{"compound": "ScYO3", "space_group": "R32", "method": "GGA-PBEsol", "calculated direct gap E_g,dir [eV]": 4.417}